Calculated properties

The reaction [C4H9S]* + HfCl4 → Cl* + [C4H9S]HfCl3 at a full inhibitor layer of butanethiol (bound by BuSH + OH* → C4H9S* + H2O; 3.8 per nm²), less one molecule per cell, on disordered RuO₂/Ru(0001) with 3.8 OH nm⁻², a stand-in for ruthenium's native oxide (lateral cell area: 1.57 nm²) was studied in optB88-vdW//r2SCAN+rVV10 (remark: not checked against measurements; from a constrained structure, not a true saddle; its electronic state is in doubt; one patch of a glass that a learned potential made; the reference layer relaxed to a lower form), where its apparent activation energy relative to the separated reactants equals -1.09 eV and its surface reaction barrier starting from the adsorbed state equals 0.49 eV.
The reaction [C8H18O3P]* + Mo(CO)6 → [C8H18O3P]Mo(CO)5* + CO at a full inhibitor layer of octylphosphonic acid (bound by OctPO3H2 → OctPO3H2*; 4.5 per nm²), less one molecule per cell, on non-crystalline Al₂O₃ with 7.2 surface OH groups per square nanometer (lateral cell area: 1.11 nm²) was studied in r2SCAN+rVV10 (remark: not checked against measurements; one patch of a glass that a learned potential made; the reference layer relaxed to a lower form; the slab has a lower form), where its apparent activation energy relative to the separated reactants equals 1.05 eV, its surface reaction barrier starting from the adsorbed state equals 1.66 eV, its ΔE_r for forming the adsorbed products from the non-interacting reactants equals 0.91 eV and its reaction energy from the separated reactants to the separated products equals 0.29 eV.
GaCl3 adsorbed on a full inhibitor layer of (dimethylamino)trimethylsilane (bound by SiMe3(NMe2) + H* → SiC3H9* + C2H7N; 2.8 per nm²), less one molecule per cell, on amorphous SiO2 with 4.1 OH per nm² (1.45 nm² cell) was studied in r2SCAN+rVV10 (remark: one patch of a glass that a learned potential made; the slab has a lower form), where its d(Ga_ads–O_surf), shortest equals 2.01 Å, its elevation of the precursor's Ga above the highest non-hydrogen atom of the undisturbed layer equals -0.3 Å and its Bader net charge of the adsorbate equals -0.08 e.
Within transition-state theory on r2SCAN+rVV10, tricarbonyl(trimethylenemethane)ruthenium adsorbed on a full inhibitor layer of octylphosphonic acid (bound by OctPO3H2 + NH2* → PC8H18O3* + NH3; 4.3 per nm²), less one molecule per cell, on amorphous Si₃N₄ with 4.3×10¹⁴ cm⁻² NH₂ and 4.3×10¹⁴ cm⁻² NH (lateral cell area: 1.16 nm²) (remark: not checked against measurements; energies may be too low, as the slab itself rearranged; one patch of a glass that a learned potential made; the reference layer relaxed to a lower form; the slab has a lower form; with estimated vibrations) is found to have an activation energy of non-dissociative desorption at 250 °C (Arrhenius) of 0.58 eV, a log10 of the frequency factor for molecular desorption in s⁻¹ at 250 °C of 17.6, a base-10 logarithm of the rate constant for desorption of the intact molecule in s⁻¹ at 150 °C of 10.6, a base-10 logarithm of the rate constant for desorption of the intact molecule in s⁻¹ at 250 °C of 11.9 and a base-10 logarithm of the rate constant for desorption of the intact molecule in s⁻¹ at 350 °C of 12.8.
The reaction Hf(NMe2)4 → HfC8H24N4(H)* (in which the surface's O-H bond parts, with what it took from the surface in brackets; Hf(NMe2)4 = tetrakis(dimethylamido)hafnium) at a full inhibitor layer of butanoic acid (bound by nPrCOOH + OH* → C4H7O2* + H2O; 5.0 per nm²) on non-crystalline HfO₂ with 6.7 surface OH groups per square nanometer (lateral cell area: 1.19 nm²) was studied in HSE06-D3(BJ)//r2SCAN+rVV10 (remark: not checked against measurements; a higher saddle may lie on the way; a surface atom is drawn up, over an unknown barrier; an unconfirmed saddle; one patch of a glass that a learned potential made), where its apparent activation energy relative to the separated reactants equals 2.75 eV and its surface reaction barrier starting from the adsorbed state equals 3.47 eV.
Within transition-state theory on rev-vdW-DF2//r2SCAN+rVV10, the reaction Hf(NMe2)4 → Hf(NMe2)3* + NMe2* (Hf(NMe2)4 = tetrakis(dimethylamido)hafnium) at a full inhibitor layer of butyltrihydroxysilane (bound by Si(nBu)(OH)3 → SiC4H11O3* + ½ H2; 5.4 per nm²) on clean (111) surface of copper (1.48 nm² supercell, gas pressure 10 Pa) (remark: not checked against measurements; a surface atom is drawn up, over an unknown barrier; from a constrained structure, not a true saddle; its electronic state is in doubt; the reference layer relaxed to a lower form; with estimated vibrations) is found to have a log10 of the surface reaction rate constant relative to the adsorbed state, k in s⁻¹, T = 250 °C of -25.7.
The reaction O-[C3H9Si]* + TiCl4 → O-TiCl3* + [C3H9Si]Cl at a full inhibitor layer of (dimethylamino)trimethylsilane (bound by SiMe3(NMe2) + H* → SiC3H9* + C2H7N; 3.4 per nm²), less one molecule per cell, on amorphous TiO2 with 4.1 OH per nm² (1.46 nm² cell) was studied in r2SCAN+rVV10 (remark: one patch of a glass that a learned potential made), where its reacting Si···Cl separation at the transition state equals 2.34 Å, its reacting Ti···O separation at the transition state equals 1.86 Å, its reacting Si···O separation at the transition state equals 2.11 Å and its reacting Ti···Cl separation at the transition state equals 2.43 Å.
The reaction MoF5* + H2 → MoHF4* + HF on amorphous MoO₃ with 4.1 OH·nm⁻² representing the native oxide on molybdenum, following the surface reaction O-H* + MoF₆ → O-MoF₅* + HF (1.46 nm² supercell, gas pressure 10 Pa) was studied in transition-state theory on r2SCAN+rVV10 (remark: not checked against measurements; from a constrained structure, not a true saddle; one patch of a glass that a learned potential made; the precursor's own reaction is doubtful; with estimated vibrations), where its Arrhenius activation energy of the reaction from the adsorbed state at 250 °C equals 1.45 eV, its log10 of the attempt frequency for reaction from the adsorbed state in s⁻¹ at 250 °C equals 11.5, its log10 of the surface reaction rate constant relative to the adsorbed state, k in s⁻¹, T = 250 °C equals -2.5 and its log10 of the reaction probability per surface collision at 250 °C equals -15.2.